DFT results

3-atom Ti cluster on clean beta-phase Mo₂N(001), most stable isomer lying flat on the surface by DFT-PBEsol => shortest Ti-Ti distance in the cluster 2.72 angstrom, nearest-neighbor distance to a surface N atom 1.95 angstrom, qB(cluster) 2.00 e, Hirshfeld net spin population N↑ − N↓ of the cluster 0.0 μ_B, binding energy of the cluster to the surface, relative to the free cluster in the same frozen geometry (positive if bound) 11.46 eV
the reaction SiCl2CH3* → CH3* + SiCl2* on Si-terminated IrSi(011) (axes b < a < c) by r²SCAN+rVV10//rev-vdW-DF2 (remark: the same calculation in rev-vdW-DF2 missed its lab check) => activation energy from the adsorbed reactant 0.93 eV
wurtzite GaN (P63mc), Mo on Ga's site, net spin 0 μB at charge +3 and 1 μB at charge +2 by HISS => mass-weighted displacement ΔQ between charge states +3 and +2 1.31 amu^½ Å, maximum atomic displacement between charge states +3 and +2 0.08 angstrom
clean Ge(001)-2x1, reaction SiH3CH3(g) → SiH2CH3* + H* (dissociative adsorption; SiH2CH3 goes to the Ge atom and H to the B atom) at the two atoms of one dimer (bare Ge and bare B), lateral cell area of 2.56 nm² by r²SCAN+rVV10 (remark: the saddle covers only a later part of the step; the saddle may be that of another motion) => zero-point correction to the activation barrier, from the start of the path -0.01 eV, ZPE contribution to the saddle-point energy relative to the separated reactants 0.04 eV
amorphous InGaZnO4 of low density (5.24 g/cm³), O atom (bonded to 2 In and 2 Zn; 2.60 Å from the defect) at interstitial H (charge -1; as H on metal; nearest metals Ga at 1.6 Å, Zn at 2.4 Å, Zn at 2.4 Å, Zn at 2.8 Å and In at 3.0 Å) by DFT (r2SCAN) (remark: not checked against measurements; a learned potential made the glass; usually not the lowest form at this charge; without the cell's charged background, about 0.2 eV higher per unit of positive charge; with the core hole its sign may differ) => O 1s binding energy shift in the initial-state approximation, relative to the O mean in the pristine film -0.20 eV, defect-induced initial-state shift in the O 1s binding energy of the same atom -0.15 eV
CH* adlayer on ε-TaN(10-11) (N termination), lateral cell area: 1.12 nm² by rev-vdW-DF2 => work function at an adsorbate density of 10.7 nm⁻² 3.98 eV, layer-averaged Bader charge of the adsorbates at a surface density of 10.7 nm⁻² -0.39 e
[MoO₂(OH)₂(H₂O)] in water, TBP geometry, singlet by ωB97M-V/SMD//B3LYP-D4 with 12 explicit outer waters => mean sum of IAO partial charges on the outer water molecules 0.11 e
cubic Cu (copper) (Fm-3m), Ti-S pair (Ti on Cu's site and S on Cu's site), cell with 108 lattice sites, actual separation 3.35 Å, nominal site separation 3.57 Å, 4 mutual host neighbours by DFT (r2SCAN) => relaxation volume change ΔV_rel on pairing 0.5 Å³, greatest distance moved by a host atom 0.08 angstrom, QTAIM atomic charge q(Ti) 1.37 e, minimum Ti-Cu distance 2.56 angstrom, off-centre shift of titanium relative to its lattice site 0.02 angstrom, QTAIM atomic charge q(S) -0.74 e
HBr/SiO₂(0001) (α-quartz, 1.4 molecules nm⁻² adsorbed on the clean siloxane-bridged surface), A = 1.44 nm² per surface cell by r²SCAN+rVV10 (remark: a rebuilt layer, which a real surface needn't reach; from a provisional projection) => mean ICOHP of the intact O–Si back bonds before modification, for surface O bonded to 1 H of the added atoms -8.95 eV, ⟨ICOHP⟩ of intact O–Si backbonds, after modification, surface O with 1 added H -9.45 eV
(110) face of silicon in which every outermost atom carries one hydrogen atom, reaction Si-H* + SiH3Cl → Si-Cl* + SiH4, slab cell with a surface area of 1.25 nm² by r²SCAN+rVV10 => length of the new Si-Cl bond in the product 2.09 angstrom
a-HfO₂ with an OH site density of 6.7 sites/nm², reaction O-[C3H9Si]* + Hf(OtBu)4 → O-Hf(OtBu)3* + [C3H9Si]OtBu (Hf(OtBu)4 = tetrakis(tert-butoxo)hafnium) at a full inhibitor layer of (dimethylamino)trimethylsilane (bound by SiMe3(NMe2) + H* → SiC3H9* + C2H7N; 2.5 per nm²), less one molecule per cell,, 1.19 nm² supercell, gas pressure 10 Pa by transition-state theory on ωB97M-V//r²SCAN+rVV10 (remark: not checked against measurements; an unconfirmed saddle; crowded by its periodic images; one patch of a glass that a learned potential made; with estimated vibrations) => decadic logarithm of the rate coefficient in s⁻¹ for reaction out of the adsorbed state at 250 °C -8.5
bixbyite indium sesquioxide, C_{O}-N_{O} complex, charge +3, C1 symmetry, local vibrational mode: the 4th highest of 7 by DFT (r2SCAN) => fractional contribution of the defect's carbon atom to the kinetic energy of the mode 0.72, fractional contribution of the defect's nitrogen atom to the kinetic energy of the mode 0.10, normalized kinetic energy distribution (KED) weight in the mode for a neighboring O atom 1.35 Å away from the defect's C 0.09, normalized kinetic energy distribution (KED) weight in the mode for a neighboring O atom 1.32 Å away from the defect's C 0.08, angle between ⟨111⟩ and the displacement of the defect C atom 10 degrees